Computed values

We ran GGA-PBEsol on the band of the Si-O stretch of OH bonded to Si (mixed with the bend of OH bonded to Si; motion of the slab's own bonds; the lower in wavenumber of 2 such; one mode per cell) at the reacting site after the step O-H* + Hf(MeCp)2Me(OMe) → O-Hf(MeCp)Me(OMe)* + MeCpH on hydroxylated α-cristobalite SiO2(101) (single silanols, 4.9 OH/nm²) (1.6 nm² per periodic cell) (remark: such values missed their lab check in r2SCAN+rVV10; the product may have lower forms) and found that its harmonic wavenumber is 890 cm-1.
We ran optB86b-vdW on r2SCAN geometries on Bi diffusion by exchange with a vacancy in trigonal Ta2N (P-31m) (substitutional on the Ta site, paired with V_Ta) (remark: not checked against measurements; the host rearranges differently round the pair and the lone vacancy) and found that its solute-vacancy binding energy (positive if they attract) is 1.63 eV.
When InSb (F-43m) with Y on 3.12% of the In sites (4.5×10²⁰ cm⁻³) (periodic array of neutral dopants, at the undoped r2SCAN+rVV10 lattice, no spin-orbit coupling) is calculated with LAK on r2SCAN geometries (remark: not checked against measurements), the dopant scattering potential for electrons (rms matrix element times cell volume, between states 0.83 Å⁻¹ apart and 0.74 eV from the band edge) is 120 eV Å³.
When substitutional Zn adjacent to substitutional Zn (Zn(Si)–Zn(Si)) in Si-I (charge-state-specific ground-state geometry) is calculated with r²SCAN (remark: the spin is unsure), the transition level above valence band (0/-1) is 0.21 eV, the pressure coefficient of the transition level's height above the valence band (0/-1) is 1 meV/GPa and the pressure coefficient of the transition level's depth below the conduction band (0/-1) is -19 meV/GPa.
We ran PBEsol + Landauer transport on H solute at the fcc Al Σ3 (111)[1-10] STGB (coherent twin) (interstitial solute, N/A = 1.21 nm⁻²) (remark: the same calculation in r2SCAN missed its lab check on pure metals' clean boundaries; the solute hardly binds there; the solute's site lies off the boundary plane; may not be converged; the boundary changed form in its last relaxation) and found that its specific resistance added to the clean boundary's is 0.028 fΩ m², its specific resistance is 0.160 fΩ m², its mean electron reflection probability is 19.1 % and its Landauer conductance per area is 1.191 ×10¹⁵ S/m².
When interstitial N in GaAl3P4 (P-43m) (an ordered alloy) is calculated with HSE (remark: a lower state may be missing; this method missed its lab check), the transition level above valence band (+1/0) is 0.37 eV, the transition level below conduction band (+1/0) is 1.93 eV, the transition level above valence band (0/-1) is 1.49 eV and the transition level below conduction band (0/-1) is 0.82 eV.
When the Be–vacancy pair (Be(C)–v(C)) in cubic C (Fd-3m) (charge +1, spin 1/2, about Cs symmetry, nucleus: C with 4 C at 1.54 to 1.57 Å, 2.44 Å from the atom with the most spin) is calculated with HSE (remark: may not be the lowest state of this charge), the isotropic ¹³C hyperfine coupling a is 12.3 MHz, the axial ¹³C hyperfine coupling b (A∥ = a + 2b) is 2.51 MHz, the net spin on the atom (in its Voronoi cell) is 0.019 electrons, the net s spin on the atom (in its PAW sphere) is 0.002 electrons and the net p spin on the atom (in its PAW sphere) is 0.013 electrons.
We ran binary-encounter-Bethe (BEB) theory on G0W0 levels//ωB97X-D3(BJ) on gaseous NHCl (name: chlorohydridonitrogen) (remark: this method missed its lab check) and found that its peak total electron-impact ionization cross section is 5.54 Å².